DFT results

We ran r2SCAN on tetragonal KUO$_2$S (P4mm) and found that its average atomic basin volume of potassium from Bader analysis is 18.9 Å^3, its average atomic basin volume of uranium from Bader analysis is 16.8 Å^3, its average atomic basin volume of oxygen from Bader analysis is 16.4 Å^3 and its average atomic basin volume of sulfur from Bader analysis is 29.4 Å^3. When monoclinic NaInP$_2$O$_7$ (P2$_1$/c) is calculated with r2SCAN, the average atomic basin volume of sodium from Bader analysis is 9.4 Å^3, the average atomic basin volume of indium from Bader analysis is 11.2 Å^3, the average atomic basin volume of phosphorus from Bader analysis is 2.8 Å^3 and the average atomic basin volume of oxygen from Bader analysis is 16.2 Å^3. When Ba3ZnSb2O9 (P63/mmc) is calculated with r2SCAN, the average atomic basin volume of barium from Bader analysis is 22.6 Å^3, the average atomic basin volume of zinc from Bader analysis is 8.6 Å^3, the average atomic basin volume of antimony from Bader analysis is 8.9 Å^3 and the average atomic basin volume of oxygen from Bader analysis is 13.5 Å^3. When rhombohedral La$_2$Ga$_2$Te (R$\bar{3}$m) is calculated with r2SCAN+rVV10, the average atomic basin volume of lanthanum from Bader analysis is 24.1 Å^3, the average atomic basin volume of gallium from Bader analysis is 24.7 Å^3 and the average atomic basin volume of tellurium from Bader analysis is 40.9 Å^3. We ran r2SCAN on GaVS2 (P-6m2) and found that its average atomic basin volume of gallium from Bader analysis is 20.9 Å^3, its average atomic basin volume of vanadium from Bader analysis is 8.8 Å^3 and its average atomic basin volume of sulfur from Bader analysis is 19.7 Å^3. We ran r2SCAN on K2Co3S4 (Fddd) and found that its average atomic basin volume of potassium from Bader analysis is 20.7 Å^3, its average atomic basin volume of cobalt from Bader analysis is 13.4 Å^3 and its average atomic basin volume of sulfur from Bader analysis is 25.7 Å^3. We ran r2SCAN on hexagonal RaGa$_2$ (P6/mmm) and found that its average atomic basin volume of radium from Bader analysis is 34.3 Å^3 and its average atomic basin volume of gallium from Bader analysis is 28.7 Å^3. We ran r2SCAN+rVV10 on CuC12N4H8Br2 (P-1) and found that its average atomic basin volume of copper from Bader analysis is 11.1 Å^3, its average atomic basin volume of carbon from Bader analysis is 9.9 Å^3, its average atomic basin volume of nitrogen from Bader analysis is 15.8 Å^3, its average atomic basin volume of hydrogen from Bader analysis is 5.5 Å^3 and its average atomic basin volume of bromine from Bader analysis is 37.2 Å^3. When tetragonal Ag$_3$Au$_{12}$Sb (P4/mmm) is calculated with r2SCAN, the average atomic basin volume of silver from Bader analysis is 15.2 Å^3, the average atomic basin volume of gold from Bader analysis is 18.5 Å^3 and the average atomic basin volume of antimony from Bader analysis is 19.3 Å^3. When triclinic C$_{15}$H$_{12}$N$_2$O (P$\bar{1}$) is calculated with r2SCAN+rVV10, the average atomic basin volume of carbon from Bader analysis is 10.2 Å^3, the average atomic basin volume of hydrogen from Bader analysis is 6.7 Å^3, the average atomic basin volume of oxygen from Bader analysis is 14.1 Å^3 and the average atomic basin volume of nitrogen from Bader analysis is 15.5 Å^3. We ran r2SCAN on tetragonal La$_8$Mg (I4/mmm) and found that its average atomic basin volume of lanthanum from Bader analysis is 36.2 Å^3 and its average atomic basin volume of magnesium from Bader analysis is 30.3 Å^3. When triclinic LaFeSn$_2$ (P$\bar{1}$) is calculated with r2SCAN, the average atomic basin volume of lanthanum from Bader analysis is 24.7 Å^3, the average atomic basin volume of iron from Bader analysis is 16.6 Å^3 and the average atomic basin volume of tin from Bader analysis is 29.4 Å^3. When tetragonal ordered AuIn$_{0.5}$Ga$_{0.5}$Se$_2$ (I$\bar{4}$) is calculated with r2SCAN+rVV10, the average atomic basin volume of gold from Bader analysis is 26.9 Å^3, the average atomic basin volume of indium from Bader analysis is 21.1 Å^3, the average atomic basin volume of gallium from Bader analysis is 15.0 Å^3 and the average atomic basin volume of selenium from Bader analysis is 28.8 Å^3. We ran r2SCAN+U on HgUBr6 (P-1) and found that its average atomic basin volume of mercury from Bader analysis is 22.8 Å^3, its average atomic basin volume of uranium from Bader analysis is 20.5 Å^3 and its average atomic basin volume of bromine from Bader analysis is 37.9 Å^3. When orthorhombic RhPdPt$_{14}$ (Amm2) is calculated with r2SCAN, the average atomic basin volume of rhodium from Bader analysis is 13.7 Å^3, the average atomic basin volume of palladium from Bader analysis is 13.7 Å^3 and the average atomic basin volume of platinum from Bader analysis is 15.5 Å^3. When tetragonal Ta$_4$GeP (P4/mcc) is calculated with r2SCAN, the average atomic basin volume of tantalum from Bader analysis is 15.9 Å^3, the average atomic basin volume of germanium from Bader analysis is 17.2 Å^3 and the average atomic basin volume of phosphorus from Bader analysis is 15.6 Å^3. When orthorhombic Sc$_6$CoZn$_5$ (Cmmm) is calculated with r2SCAN, the average atomic basin volume of scandium from Bader analysis is 12.1 Å^3, the average atomic basin volume of cobalt from Bader analysis is 24.0 Å^3 and the average atomic basin volume of zinc from Bader analysis is 24.0 Å^3. We ran r2SCAN on tetragonal MgAg$_{12}$In$_3$ (P4/mmm) and found that its average atomic basin volume of magnesium from Bader analysis is 6.2 Å^3, its average atomic basin volume of silver from Bader analysis is 19.1 Å^3 and its average atomic basin volume of indium from Bader analysis is 18.4 Å^3. We ran r2SCAN+rVV10 on triclinic C$_{11}$H$_9$Cl$_2$N$_3$O$_4$ (P$\bar{1}$) and found that its average atomic basin volume of carbon from Bader analysis is 8.6 Å^3, its average atomic basin volume of hydrogen from Bader analysis is 4.6 Å^3, its average atomic basin volume of oxygen from Bader analysis is 16.5 Å^3, its average atomic basin volume of nitrogen from Bader analysis is 16.6 Å^3 and its average atomic basin volume of chlorine from Bader analysis is 27.3 Å^3. When In3O3N (R-3m) is calculated with r2SCAN, the average atomic basin volume of indium from Bader analysis is 13.1 Å^3, the average atomic basin volume of oxygen from Bader analysis is 14.0 Å^3 and the average atomic basin volume of nitrogen from Bader analysis is 14.4 Å^3. When rhombohedral In$_2$Sn$_5$ (R$\bar{3}$m) is calculated with r2SCAN, the average atomic basin volume of indium from Bader analysis is 25.7 Å^3 and the average atomic basin volume of tin from Bader analysis is 27.5 Å^3. We ran r2SCAN on GeO2 (P6322) and found that its average atomic basin volume of germanium from Bader analysis is 7.8 Å^3 and its average atomic basin volume of oxygen from Bader analysis is 18.5 Å^3. When NaIrH2Cl8 (C2/m) is calculated with r2SCAN+rVV10, the average atomic basin volume of sodium from Bader analysis is 9.3 Å^3, the average atomic basin volume of iridium from Bader analysis is 13.4 Å^3, the average atomic basin volume of hydrogen from Bader analysis is 3.8 Å^3 and the average atomic basin volume of chlorine from Bader analysis is 29.3 Å^3. When tetragonal YHfAl (P4/nmm) is calculated with r2SCAN, the average atomic basin volume of yttrium from Bader analysis is 18.8 Å^3, the average atomic basin volume of hafnium from Bader analysis is 21.8 Å^3 and the average atomic basin volume of aluminum from Bader analysis is 33.1 Å^3.